Crystal & Space group & Case & Theory & Result \\
\hline
NaGd2Te3 & C2/m & - & r2SCAN & cell volume per atom 31.0 Å^3/atom \\
zirconium copper silicide (Zr3Cu4Si2) & P-62m & - & r2SCAN & formation enthalpy -0.56 eV per atom \\
HfRh2 intermetallic & Cmmm & - & r2SCAN & mass density 13.54 g/cm³; ΔE vs. competing phases 6 meV per atom; atomization energy per atom 6.63 eV per atom; DOS at the Fermi level 0.58 per eV per atom \\
scheelite-type YAsO4 & - & (001)-oriented surface & r2SCAN+rVV10 & γ_surf 1.12 J/m^2 \\